DFT results

HSE predicts that Li2PbSnS2Se2 (P2, no. 3) (P2 ordered phase, 44% dissimilar pairs) has an E_f of -0.85 eV/atom.
r²SCAN gives HfPdNiGa (F-43m) an E_f of -0.63 eV/atom.
GGA-PBEsol predicts that La3RuSn (Pm-3m, no. 221) has an E_f of -0.43 eV/atom.
BEEF-vdW gives FeNi2 (P-3m1, no. 164) an E_f of -0.02 eV/atom.